Calculated properties

r2SCAN molecular dynamics predicts that the recoil ejection of Cl from the surface of Cl-modified Si(100) (5.1 Cl atoms/nm² added to the clean p(2×2) buckled-dimer surface) (single trajectory, topmost Cl bonded to 1 surface Si atom and given 5.105 eV of kinetic energy along the outward normal, 1.18 nm² supercell, T = 0 K) has a gain in potential energy (at 10.13 fs) of 0.95 eV, a gain in potential energy (at 22.49 fs) of 2.15 eV, a gain in potential energy (at 37.92 fs) of 3.17 eV, a gain in potential energy (at 58.24 fs) of 3.93 eV, a gain in potential energy (at 82.09 fs) of 4.16 eV and a gain in potential energy (at 113.89 fs) of 4.33 eV.